Computed values

Ti4Si2Te [Cmce, No. 64]; DFT-r2SCAN; Wulff-averaged surface energy: 0.69 J/m2; fraction of the Wulff shape covered by the predominant {hkl} family: 74 %; flatness of the equilibrium crystal habit: 4.98; elongation of the equilibrium crystal habit: 1; equilibrium morphology sphericity: 0.61; ΔE_f (5 nm particle): -0.652 eV per atom
TiSn4O6 [P-421c]; DFT-r2SCAN (remark: with most of the surface rearranged); Wulff-averaged surface energy: 0.43 J/m2; fraction of the Wulff shape covered by the predominant {hkl} family: 62 %; flatness of the equilibrium crystal habit: 1; elongation of the equilibrium crystal habit: 1.49; ΔE_f (5 nm particle): -1.812 eV per atom
KSr2La2BiCu3O10 [P-1]; DFT-r2SCAN; Wulff-averaged surface energy: 0.30 J/m2; fraction of the Wulff shape covered by the predominant {hkl} family: 78 %; flatness of the equilibrium crystal habit: 6.22; elongation of the equilibrium crystal habit: 1.23; equilibrium morphology sphericity: 0.52; ΔE_f (5 nm particle): -2.102 eV per atom
CsGe6Nb24Te24 [P4/m, No. 83]; r²SCAN+rVV10; Wulff-averaged surface energy: 0.18 J/m2; fraction of the Wulff shape covered by the predominant {hkl} family: 69 %; flatness of the equilibrium crystal habit: 1; elongation of the equilibrium crystal habit: 7.97; equilibrium morphology sphericity: 0.61; ΔE_f (5 nm particle): -0.548 eV per atom
Ti4MoB2HTe [I4/mcm], face: (0 0 1); DFT-r2SCAN; Wulff-averaged surface energy: 1.76 J/m2; fraction of the Wulff shape covered by the predominant {hkl} family: 41 %; flatness of the equilibrium crystal habit: 1.83; elongation of the equilibrium crystal habit: 1; equilibrium morphology sphericity: 0.88; ΔE_f (5 nm particle): -0.526 eV per atom
Hf4Ta2InPbB8 [P3m1, No. 156]; DFT-r2SCAN; Wulff-averaged surface energy: 0.87 J/m2; fraction of the Wulff shape covered by the predominant {hkl} family: 76 %; flatness of the equilibrium crystal habit: 5.86; elongation of the equilibrium crystal habit: 1; equilibrium morphology sphericity: 0.56; ΔE_f (5 nm particle): -0.621 eV per atom
SrRuO3 [Cmcm, No. 63]; DFT-r2SCAN; Wulff-averaged surface energy: 1.02 J/m2; fraction of the Wulff shape covered by the predominant {hkl} family: 32 %; flatness of the equilibrium crystal habit: 1.21; elongation of the equilibrium crystal habit: 1.07; equilibrium morphology sphericity: 0.92; ΔE_f (5 nm particle): -1.839 eV per atom
Ba7B30 [P4/mmm, No. 123]; DFT-r2SCAN; Wulff-averaged surface energy: 0.60 J/m2; fraction of the Wulff shape covered by the predominant {hkl} family: 78 %; elongation of the equilibrium crystal habit: 1
CaFe2AsN [Cmcm, No. 63]; DFT-r2SCAN; Wulff-averaged surface energy: 1.16 J/m2; fraction of the Wulff shape covered by the predominant {hkl} family: 68 %; flatness of the equilibrium crystal habit: 1.06; elongation of the equilibrium crystal habit: 1.47; equilibrium morphology sphericity: 0.89; ΔE_f (5 nm particle): -0.539 eV per atom
Mn4NiSb4 [P6_3/mmc, No. 194]; DFT-r2SCAN; Wulff-averaged surface energy: 0.67 J/m2; fraction of the Wulff shape covered by the predominant {hkl} family: 56 %; flatness of the equilibrium crystal habit: 1.31; elongation of the equilibrium crystal habit: 1; equilibrium morphology sphericity: 0.93; ΔE_f (5 nm particle): -0.084 eV per atom
Ga2W3Mo3Te6 [P-6, No. 174]; r²SCAN+rVV10; Wulff-averaged surface energy: 0.34 J/m2; flatness of the equilibrium crystal habit: 1; elongation of the equilibrium crystal habit: 4.69; equilibrium morphology sphericity: 0.72; ΔE_f (5 nm particle): -0.025 eV per atom
MgCuP [Pnma, No. 62]; r²SCAN+rVV10; Wulff-averaged surface energy: 1.07 J/m2; fraction of the Wulff shape covered by the predominant {hkl} family: 30 %; flatness of the equilibrium crystal habit: 1.01; elongation of the equilibrium crystal habit: 1.19; equilibrium morphology sphericity: 0.94; ΔE_f (5 nm particle): -0.392 eV per atom
Ta9S5 [Aem2, No. 39]; DFT-r2SCAN; Wulff-averaged surface energy: 0.43 J/m2; fraction of the Wulff shape covered by the predominant {hkl} family: 76 %; flatness of the equilibrium crystal habit: 5.07; elongation of the equilibrium crystal habit: 1.76; equilibrium morphology sphericity: 0.52; ΔE_f (5 nm particle): -0.656 eV per atom
NaNi7Bi [P4/nmm, No. 129]; r²SCAN+rVV10; Wulff-averaged surface energy: 0.82 J/m2; fraction of the Wulff shape covered by the predominant {hkl} family: 65 %; flatness of the equilibrium crystal habit: 3.6; elongation of the equilibrium crystal habit: 1; equilibrium morphology sphericity: 0.70; ΔE_f (5 nm particle): 0.135 eV per atom
Ba6Ti4O13(O2) [P4/nmm, No. 129]; r²SCAN+U+rVV10; Wulff-averaged surface energy: 0.81 J/m2; fraction of the Wulff shape covered by the predominant {hkl} family: 54 %; flatness of the equilibrium crystal habit: 2.27; elongation of the equilibrium crystal habit: 1; equilibrium morphology sphericity: 0.80; ΔE_f (5 nm particle): -3.138 eV per atom
LaC9 [P-62m, No. 189]; r²SCAN+rVV10; Wulff-averaged surface energy: 1.18 J/m2; fraction of the Wulff shape covered by the predominant {hkl} family: 60 %; flatness of the equilibrium crystal habit: 4.23; elongation of the equilibrium crystal habit: 1; equilibrium morphology sphericity: 0.68; ΔE_f (5 nm particle): 0.061 eV per atom